Calculated properties

| crystal | symmetry | method | remark | energy of formation [eV/atom] |
|---|---|---|---|---|
| CsKNa$_2$Te$_2$ (cesium potassium sodium telluride) | P-3m1, No. 164 | WC | doubtful: it includes the strain energy of another functional's geometry | -1.08 |
| Ba5S4Te | Immm | GGA-PBEsol | - | -2.02 |
| RbNaHg$_2$Br$_6$ (rubidium sodium mercury bromide) | R-3, No. 148 | HSE | - | -1.10 |
| Pd3Si4 | C2/m | DFT-LDA | doubtful: it includes the strain energy of another functional's geometry | -0.40 |
| WSSe | Pmma, No. 51 | GGA-PBEsol | doubtful: it includes the strain energy of another functional's geometry | -0.76 |
| InBi$_3$Te$_4$ (indium bismuth telluride) | I4/mmm, No. 139 | r2SCAN+D4 | - | -0.17 |
| Cr3OsS4 | P-1 | DFT-LDA | doubtful: it includes the strain energy of another functional's geometry | -0.56 |
| Ga$_3$N$_2$P | Imm2, No. 44 | DFT-LDA | doubtful: it includes the strain energy of another functional's geometry | -0.51 |